First-principles data

| formula | space group | theory | largest screened d-shell local moment in the paramagnetic phase [μ_B] | max. instantaneous d moment [μ_B] | m*/m_band |
|---|---|---|---|---|---|
| tetragonal TiPt₂Al | P4/mmm, #123 | PBEsol+DMFT | 0.284 | 1.640 | 1.175 |